formula, method, remark, "terrace hopping barrier, upper terrace [eV]", "migration barrier along the step bottom, by hopping [eV]", "downhill hopping barrier across the step, from the upper edge [eV]", "ΔE_ES for the hopping mechanism, E_TS(descent) − E_TS(terrace) [eV]", energy barrier for an adatom at the upper step edge to descend by exchange with a step-edge atom [eV], Ehrlich–Schwoebel barrier for exchange (step-descent saddle energy minus terrace saddle energy) [eV]
isolated Rh adatom on Au(111) at an A step (square microfacet), RPBE, "the same calculation in r2SCAN+rVV10 missed its lab check on barriers; the adatom is metastable, as it's lower once it enters or rearranges the surface", 0.174, 0.683, 0.556, 0.294, 0.016, -0.247
a single Cu adatom at a B step (with a triangular microfacet) of Ag(111), r2SCAN+rVV10, this method missed its lab check on barriers, 0.076, 0.309, 0.446, 0.377, 0.118, 0.049